Calculated properties

Task: estimate the HSE06 result for Be<sub>2</sub>CuScTe<sub>4</sub> [I-42m, no. 121].
Answer: calculated energy band gap 2.01 eV

Q: What does HSE06 give for HgZnO2 [I-42d] (on the lattice of CdZnO2)?
A: The calculated energy band gap is 0.30 eV.